Calculated properties

GGA-PBEsol predicts that V4Mo3 [R-3m] has a bulk modulus of 233 GPa. EAM (force field) gives Fe<sub>3</sub>Pt<sub>4</sub>Ni<sub>2</sub> intermetallic [C2/m] a bulk modulus of 182 GPa. SevenNet-l3i5 (machine-learned potential) gives RuNi<sub>4</sub>Al<sub>5</sub> intermetallic [C2/m] a bulk modulus of 173 GPa. PET-OMAD-S (machine-learned potential) gives Hf2Nb2TiC5 [R-3m] a bulk modulus of 251 GPa. PET-MAD-S 1.6 (machine-learned potential) predicts that SrMgAg intermetallic [Pnma] has a bulk modulus of 35 GPa. PET-OMat-S (machine-learned potential) predicts that the rubidium calcium tin selenide Rb<sub>2</sub>CaSn<sub>2</sub>Se<sub>4</sub> [C2/m] has a bulk modulus of 20 GPa. PET-OMAD-S (machine-learned potential) gives AlGa<sub>2</sub>NP<sub>2</sub> [P3m1] a bulk modulus of 96 GPa. PET-MAD-S 1.6 (machine-learned potential) predicts that FrK<sub>2</sub>Ag<sub>3</sub>Bi<sub>2</sub> intermetallic [R-3m] has a bulk modulus of 18 GPa. HSE predicts that the scandium aluminum nitride Sc<sub>2</sub>AlN [P6<sub>3</sub>/mmc] has a bulk modulus of 116 GPa. GGA-PBEsol gives YAgIn<sub>5</sub> intermetallic [P4/mmm] a bulk modulus of 62 GPa. HISS gives Ca3SO5 [Imm2] a bulk modulus of 78 GPa. PET-OMat-S (machine-learned potential) predicts that PdNi7 [R-3m] has a bulk modulus of 198 GPa. PET-MAD-S 1.6 (machine-learned potential) predicts that Hg3S2Se [Cmc21] has a bulk modulus of 51 GPa. GGA-PBEsol gives the magnesium zinc mercury telluride MgZn<sub>2</sub>HgTe<sub>4</sub> [I-4] a bulk modulus of 44 GPa. GGA-PBEsol gives Zr<sub>4</sub>SiC<sub>2</sub>P [P-6m2] a bulk modulus of 171 GPa. GGA-PBEsol gives Ba6NiCu [P-31c] a bulk modulus of 13 GPa.